DFT results

r2SCAN + dilute-defect thermodynamics gives an added Mo atom in Al8Mo3 (C2/m) (having taken the site of one Al, which it pushed off, cell with β = 101°) (remark: not checked against measurements) an effective defect formation energy in the stoichiometric compound at low temperature of 5.75 eV.